{"compound": "Sn₂₃FeGe₈Te₃₂", "space_group": "Cm", "method": "r2SCAN+rVV10", "calculated density [g cm⁻³]": 6.28, "E_hull (compound itself excluded from the hull) [meV per atom]": 33, "crystal binding energy relative to isolated atoms [eV/atom]": 3.27, "electronic DOS g(EF) [per eV per atom]": 0.00}
{"compound": "AgGdTe₂", "space_group": "P-42₁m", "method": "r2SCAN+rVV10", "calculated density [g cm⁻³]": 7.25, "E_hull (compound itself excluded from the hull) [meV per atom]": 1, "crystal binding energy relative to isolated atoms [eV/atom]": 4.18, "measured": "AgGdTe2 (tetragonal, AgGdTe2 type): density 7.02 g/cm³ (X-ray)"}
{"compound": "monoclinic WGd₂O₆", "method": "DFT (r2SCAN)", "calculated density [g cm⁻³]": 8.32, "E_hull (compound itself excluded from the hull) [meV per atom]": -39, "crystal binding energy relative to isolated atoms [eV/atom]": 6.92}
{"compound": "PdNiSb₆", "space_group": "C2/m", "method": "r2SCAN+rVV10", "calculated density [g cm⁻³]": 7.39, "E_hull (compound itself excluded from the hull) [meV per atom]": 30, "crystal binding energy relative to isolated atoms [eV/atom]": 3.45, "electronic DOS g(EF) [per eV per atom]": 0.58}
{"compound": "CuGd₃O₆", "space_group": "P-1", "method": "r2SCAN+U", "calculated density [g cm⁻³]": 7.84, "E_hull (compound itself excluded from the hull) [meV per atom]": 27}
{"compound": "AuCu₇", "space_group": "Fm-3m", "method": "DFT (r2SCAN)", "calculated density [g cm⁻³]": 10.81, "E_hull (compound itself excluded from the hull) [meV per atom]": 25, "crystal binding energy relative to isolated atoms [eV/atom]": 3.83, "electronic DOS g(EF) [per eV per atom]": 0.28}
{"compound": "Hf2TcRh", "space_group": "P4/mmm", "method": "DFT (r2SCAN)", "calculated density [g cm⁻³]": 13.51, "E_hull (compound itself excluded from the hull) [meV per atom]": -57, "crystal binding energy relative to isolated atoms [eV/atom]": 6.94, "electronic DOS g(EF) [per eV per atom]": 0.29}
{"compound": "pyrite-type MgSe₂", "method": "r2SCAN+rVV10", "calculated density [g cm⁻³]": 4.53, "E_hull (compound itself excluded from the hull) [meV per atom]": -23, "crystal binding energy relative to isolated atoms [eV/atom]": 3.40}
{"compound": "MoS₅", "space_group": "Cmcm", "method": "rev-vdW-DF2", "calculated density [g cm⁻³]": 3.49, "electronic DOS g(EF) [per eV per atom]": 0.50}
{"compound": "gamma-Zn₁₁Ni₂", "method": "DFT (r2SCAN)", "calculated density [g cm⁻³]": 8.11, "E_hull (compound itself excluded from the hull) [meV per atom]": -15, "crystal binding energy relative to isolated atoms [eV/atom]": 2.13, "electronic DOS g(EF) [per eV per atom]": 0.13}
{"compound": "Ca4Zr4Ge7BO28", "space_group": "P1", "method": "DFT (r2SCAN)", "calculated density [g cm⁻³]": 4.28, "E_hull (compound itself excluded from the hull) [meV per atom]": 53, "crystal binding energy relative to isolated atoms [eV/atom]": 5.93}
{"compound": "Sn₃AgBa₃", "space_group": "C2/m", "method": "r2SCAN+rVV10", "calculated density [g cm⁻³]": 5.85, "E_hull (compound itself excluded from the hull) [meV per atom]": 26, "crystal binding energy relative to isolated atoms [eV/atom]": 3.62, "electronic DOS g(EF) [per eV per atom]": 0.37}
{"compound": "CoMnB", "space_group": "Fmmm", "method": "DFT (r2SCAN)", "calculated density [g cm⁻³]": 7.58, "E_hull (compound itself excluded from the hull) [meV per atom]": 152, "crystal binding energy relative to isolated atoms [eV/atom]": 4.94, "electronic DOS g(EF) [per eV per atom]": 0.35}
{"compound": "NaGaP", "space_group": "C2/m", "method": "r2SCAN+rVV10", "calculated density [g cm⁻³]": 3.14, "E_hull (compound itself excluded from the hull) [meV per atom]": 99, "crystal binding energy relative to isolated atoms [eV/atom]": 2.96}
{"compound": "Ti₄Ca₃BaO₁₂", "space_group": "P4/mmm", "method": "r2SCAN+U", "calculated density [g cm⁻³]": 4.51, "E_hull (compound itself excluded from the hull) [meV per atom]": 57}
{"compound": "RbAs", "space_group": "P2₁2₁2₁", "method": "r2SCAN+rVV10", "calculated density [g cm⁻³]": 3.94, "E_hull (compound itself excluded from the hull) [meV per atom]": -22, "crystal binding energy relative to isolated atoms [eV/atom]": 2.52}
{"compound": "Sn₃FeGe₈Te₁₂", "space_group": "P1", "method": "r2SCAN+rVV10", "calculated density [g cm⁻³]": 6.16, "E_hull (compound itself excluded from the hull) [meV per atom]": 70, "crystal binding energy relative to isolated atoms [eV/atom]": 3.30, "electronic DOS g(EF) [per eV per atom]": 0.00}
{"compound": "Mg6PtAg5", "space_group": "Cmmm", "method": "DFT (r2SCAN)", "calculated density [g cm⁻³]": 6.94, "E_hull (compound itself excluded from the hull) [meV per atom]": 3, "crystal binding energy relative to isolated atoms [eV/atom]": 2.86, "electronic DOS g(EF) [per eV per atom]": 0.30}
{"compound": "GdO(NO3)", "space_group": "Cmme", "method": "r2SCAN+rVV10", "calculated density [g cm⁻³]": 4.98, "E_hull (compound itself excluded from the hull) [meV per atom]": 57, "crystal binding energy relative to isolated atoms [eV/atom]": 5.18}
{"compound": "tetradymite-type Sb₂Te₂Se", "space_group": "R-3m", "method": "optB86b-vdW", "calculated density [g cm⁻³]": 6.22, "E_hull (compound itself excluded from the hull) [meV per atom]": -10}
{"compound": "Sc₂Ba₃O₇", "space_group": "I4/mmm", "method": "DFT (r2SCAN)", "calculated density [g cm⁻³]": 5.39, "E_hull (compound itself excluded from the hull) [meV per atom]": 81, "crystal binding energy relative to isolated atoms [eV/atom]": 5.86, "electronic DOS g(EF) [per eV per atom]": 0.63}
{"compound": "Pt₉Zr₂Hf", "space_group": "P4/mmm", "method": "DFT (r2SCAN)", "calculated density [g cm⁻³]": 18.07, "E_hull (compound itself excluded from the hull) [meV per atom]": 11, "crystal binding energy relative to isolated atoms [eV/atom]": 6.86, "electronic DOS g(EF) [per eV per atom]": 0.08}
{"compound": "Ba2BiNbO6", "space_group": "R-3", "method": "r2SCAN+rVV10", "calculated density [g cm⁻³]": 7.15, "E_hull (compound itself excluded from the hull) [meV per atom]": 18, "crystal binding energy relative to isolated atoms [eV/atom]": 5.85}
{"compound": "ThK₄O₄", "space_group": "C2/m", "method": "r2SCAN+rVV10", "calculated density [g cm⁻³]": 4.10, "E_hull (compound itself excluded from the hull) [meV per atom]": 32, "crystal binding energy relative to isolated atoms [eV/atom]": 4.64}
{"compound": "Zn₂Pd₂Ba", "space_group": "Fddd", "method": "DFT (r2SCAN)", "calculated density [g cm⁻³]": 7.13, "E_hull (compound itself excluded from the hull) [meV per atom]": 34, "crystal binding energy relative to isolated atoms [eV/atom]": 3.19, "electronic DOS g(EF) [per eV per atom]": 0.39}
{"compound": "CuBiSb₁₄Te₂₄", "space_group": "Cm", "method": "r2SCAN+rVV10", "calculated density [g cm⁻³]": 6.46, "E_hull (compound itself excluded from the hull) [meV per atom]": 13, "crystal binding energy relative to isolated atoms [eV/atom]": 2.77, "electronic DOS g(EF) [per eV per atom]": 0.34}
{"compound": "Zn₁₀Rh₁₈ScB₈", "space_group": "P4/mbm", "method": "DFT (r2SCAN)", "calculated density [g cm⁻³]": 9.65, "E_hull (compound itself excluded from the hull) [meV per atom]": 51, "crystal binding energy relative to isolated atoms [eV/atom]": 4.98, "electronic DOS g(EF) [per eV per atom]": 0.23}
{"compound": "Ba₃GeO₄", "space_group": "Pmn2₁", "method": "DFT (r2SCAN)", "calculated density [g cm⁻³]": 5.58, "E_hull (compound itself excluded from the hull) [meV per atom]": 127, "crystal binding energy relative to isolated atoms [eV/atom]": 5.13}
{"compound": "Ga₂Rh₅Y₃", "space_group": "R-3m", "method": "DFT (r2SCAN)", "calculated density [g cm⁻³]": 8.73, "E_hull (compound itself excluded from the hull) [meV per atom]": 2, "crystal binding energy relative to isolated atoms [eV/atom]": 5.42, "electronic DOS g(EF) [per eV per atom]": 0.43}
{"compound": "Sr3TeO6", "space_group": "P21/c", "method": "DFT (r2SCAN)", "calculated density [g cm⁻³]": 5.42, "E_hull (compound itself excluded from the hull) [meV per atom]": 6, "crystal binding energy relative to isolated atoms [eV/atom]": 5.02}
{"compound": "CaYAlO4", "space_group": "R3m", "method": "DFT (r2SCAN)", "calculated density [g cm⁻³]": 3.92, "E_hull (compound itself excluded from the hull) [meV per atom]": 151, "crystal binding energy relative to isolated atoms [eV/atom]": 6.39}
{"compound": "CoIn31Sn16Se16", "space_group": "P2", "method": "r2SCAN+rVV10", "calculated density [g cm⁻³]": 5.48, "E_hull (compound itself excluded from the hull) [meV per atom]": 78, "crystal binding energy relative to isolated atoms [eV/atom]": 3.16, "electronic DOS g(EF) [per eV per atom]": 0.00}